Calculated properties

| Compound | Space group | Case | Method | Remark | Result |
|---|---|---|---|---|---|
| Cu₃HgSe₄ | #215 | - | DFT-r2SCAN | - | shear modulus 11 GPa; Young's modulus of elasticity 32 GPa |
| Sc₇Ge₄ | #12 | - | DFT-r2SCAN | - | calculated band gap E_g 0.00 eV |
| GaAlO₃ | #33 | - | r2SCAN+rVV10 | - | V/N 9.6 Å^3/atom |
| Pb₂(PO₄)Cl | #14 | - | DFT-r2SCAN | - | density ρ 6.14 g/cm3; energy above the convex hull of competing phases 6 meV per atom; atomization energy per atom 4.67 eV atom⁻¹ |
| NaLiBe₃O₄ | #12 | neutral O vacancy, in the oxygen-rich limit | DFT-r2SCAN | - | defect formation energy 7.11 eV |
| MgZnSi₂N₄(230) surface | #7 | - | r2SCAN+rVV10 | may be polar | surface energy per unit area 2.58 J/m^2 |
| RbRu2O6 | P-31m | neutral O vacancy | DFT-r2SCAN | - | vacancy-induced change in total magnetic moment 0.65 μB |
| beta-strontium cyanamide | - | - | the study of doping limits (r2SCAN, against HSE06's band edges) | - | E_F − E_V at the p-type doping limit 1.22 eV; E_C − E_F at the n-type doping limit -0.56 eV |